optB88-vdW run on Cs4ZnAs2 (space group R-3m), (11-20) surface, 12.3 Å film finished: IP = 1.78 eV
PBEsol+D3(BJ) run on SrSnS2 (space group P21/m, monoclinic), (010) facet, 6.2-Å-thick slab finished: IP = 4.13 eV
HISS run on Ga2Al2NP3 (space group R3m, rhombohedral), (11-20) facet, 9.2-Å-thick slab finished: IP = 6.04 eV
r2SCAN+D3(BJ) run on YBiO4 (space group P2/c, monoclinic), (001) facet, 5.4-Å-thick slab finished: IP = 7.54 eV
PBEsol run on SrCuBiS3 (space group P21/m, monoclinic), (010) facet, 7.9-Å-thick slab finished: IP = 4.63 eV
PBEsol run on Pb2Cd2S3Te (space group Cm, monoclinic), (010) facet, 10.2-Å-thick slab finished: IP = 4.88 eV
HSE06 run on SrTiF6 (space group R-3m, rhombohedral), (11-20) facet, 14.3-Å-thick slab finished: IP = 10.93 eV
r2SCAN run on MgS2 (space group R-3m, rhombohedral), (11-20) facet, 9.8-Å-thick slab finished: IP = 5.18 eV
HISS+SOC run on HgTl4S2 (space group P-1, triclinic), (100) facet, 15.5-Å-thick slab finished: IP = 4.90 eV
PBEsol run on MgCu2SiS4 (space group I-42m, tetragonal), (100) facet, 8.1-Å-thick slab finished: IP = 5.39 eV
SCAN+rVV10 run on MgHgS2 (space group Cm, monoclinic), (010) facet, 10.3-Å-thick slab finished: IP = 6.24 eV
r2SCAN+D3(BJ) run on ThNAt (space group P4/nmm), sheet, 2 layers finished: IP = 5.82 eV